silicon, substitutional Pt dopant neighboring Li at an interstitial site (Pt(Si)–Li(i)), charge -1, spin 1, about Cs symmetry, nucleus: Si with 1 Pt at 2.35 Å, 3 Si at 2.35 to 2.40 Å and 1 Li at 2.69 Å, 2.35 Å from the atom with the most spin, mean of 2 alike / DD-PBE0 on HSE06 geometries (remark: the ground state is unsure; sensitive to the k-mesh) / site spin magnetisation (Voronoi-cell integration): 0.189 electrons
zinc-blende SiGe (F-43m, No. 216), substitutional Ni impurity at the Si site (Ni(Si)), an ordered alloy, charge +1, spin 1/2, about C3v symmetry, nucleus: Ge with 1 Ni at 2.34 Å and 3 Si at 2.39 to 2.43 Å, 2.34 Å from the atom with the most spin, mean of 3 alike / DD-PBE0 on HSE06 geometries (remark: sensitive to the k-mesh) / site spin magnetisation (Voronoi-cell integration): 0.029 electrons
HZO (Pc, No. 7), substitutional Pt impurity at the Hf site (Pt(Hf)), polar orthorhombic phase, Hf and Zr in alternate (001) planes, charge -1, spin 1/2, about C1 symmetry, nucleus: Hf with 7 O at 2.06 to 2.25 Å, 3.57 Å from the atom with the most spin / PBEsol on HSE06 geometries / site spin magnetisation (Voronoi-cell integration): 0.001 electrons
4H-silicon carbide, substitutional O impurity at the C site neighboring a substitutional Ti impurity at the Si site (O(C)–Ti(Si)), 4H polytype, charge -1, spin 1/2, on the hexagonal site of C and the quasi-cubic site of Si, about Cs symmetry, nucleus: Si with 4 C at 1.85 to 1.89 Å, 2.93 Å from the atom with the most spin, mean of 2 alike / hybrid DFT (HSE06) / site spin magnetisation (Voronoi-cell integration): 0.013 electrons / s-projected spin magnetization within the atom's PAW sphere: 0.002 electrons / d contribution to the site's PAW-sphere spin magnetisation: 0.004 electrons
baddeleyite-type hafnium oxide, substitutional Nb impurity at the Hf site neighboring a substitutional Sr impurity at the Hf site (Nb(Hf)–Sr(Hf)), charge 0, spin 1/2, about C1 symmetry, nucleus: Hf with 7 O at 1.97 to 2.41 Å, 2.09 Å from the atom with the most spin / hybrid DFT (HSE06) (remark: this charge is never the stable one) / site spin magnetisation (Voronoi-cell integration): -0.013 electrons / s-projected spin magnetization within the atom's PAW sphere: -0.001 electrons / site-projected net spin of p character (PAW sphere): -0.001 electrons / d contribution to the site's PAW-sphere spin magnetisation: -0.013 electrons
hexagonal La2O3 (P-3m1), Hf on La's site next to Hf on La's site, charge +1, spin 1/2, about C1 symmetry, nucleus: La with 7 O at 2.38 to 3.04 Å, 3.48 Å from the atom with the most spin, mean of 2 alike / hybrid DFT (HSE06) (remark: this charge is never the stable one) / site spin magnetisation (Voronoi-cell integration): 0.107 electrons / s-projected spin magnetization within the atom's PAW sphere: 0.001 electrons / site-projected net spin of p character (PAW sphere): 0.004 electrons / d contribution to the site's PAW-sphere spin magnetisation: 0.042 electrons / f-electron spin density integrated over the atomic PAW sphere: 0.011 electrons
diamond-cubic Ge (Fd-3m), Sb on Ge's site next to a vacancy of Ge, at the measured lattice, charge 0, spin 1/2, about Cs symmetry, nucleus: Ge with 3 Ge at 2.45 Å and 1 Sb at 2.66 Å, 6.06 Å from the atom with the most spin / PBEsol on HSE06 geometries (remark: another electronic state than HSE06's) / site spin magnetisation (Voronoi-cell integration): 0.006 electrons
magnesium oxide, substitutional Ag impurity at the Mg site (Ag(Mg)), charge +2, spin 1/2, about D4h symmetry, nucleus: Ag with 6 O at 2.02 to 2.17 Å, part of the defect and with the most spin / PBEsol on HSE06 geometries / site spin magnetisation (Voronoi-cell integration): 0.305 electrons
rutile tin dioxide, substitutional Sc impurity at the Sn site (Sc(Sn)), charge +1, spin 1, about C2v symmetry, nucleus: Sn with 6 O at 2.00 to 2.18 Å, 2.18 Å from the atom with the most spin, mean of 2 alike / r2SCAN on HSE06 geometries / site spin magnetisation (Voronoi-cell integration): -0.007 electrons
zinc oxide, substitutional Ag impurity at the Zn site neighboring a substitutional In impurity at the Zn site (Ag(Zn)–In(Zn)), charge +1, spin 1/2, about C1 symmetry, nucleus: Ag with 4 O at 2.06 to 2.38 Å, part of the defect and with the most spin / r2SCAN on HSE06 geometries / site spin magnetisation (Voronoi-cell integration): 0.373 electrons
sinoite (disilicon dinitride oxide), substitutional Sc impurity at the Si site (Sc(Si)), charge +1, spin 1, about C1 symmetry, nucleus: Si with 1 O at 1.61 Å and 3 N at 1.70 to 1.73 Å, 3.36 Å from the atom with the most spin / PBEsol on HSE06 geometries / site spin magnetisation (Voronoi-cell integration): 0.000 electrons
monoclinic zirconia (P21/c, No. 14), substitutional C impurity at the O site neighboring a substitutional Y impurity at the Zr site (C(O)–Y(Zr)), charge +2, spin 1/2, on the O site with 3 Zr at a mean 2.09 Å, about C1 symmetry, nucleus: Y with 6 O at 2.15 to 2.30 Å and 1 C at 2.67 Å, part of the defect, 2.67 Å from the atom with the most spin / hybrid DFT (HSE06) / site spin magnetisation (Voronoi-cell integration): -0.001 electrons / site-projected net spin of p character (PAW sphere): -0.001 electrons / d contribution to the site's PAW-sphere spin magnetisation: -0.001 electrons / f-electron spin density integrated over the atomic PAW sphere: 0.001 electrons